Simulation summary

crystal & system & method & remark & ground-state Bader charge of Hf [e] & final-state partial charge on Hf from Bader analysis, including the charge of the core hole [e] \\
\hline
bare monoclinic HfO2(001) & surface Hf atom (bonded to 6 O, and to O of the adsorbate; 1.1 Å below the adsorbate-free surface's top heavy atom) beside reacted HCOOH (split into CHO2 (on Hf) and H (on O)), coverage 0.95 per nm² & r2SCAN on r2SCAN+rVV10 geometries & the surface is metastable, as it has a lower form; other products may be lower & 2.66 & 2.82 \\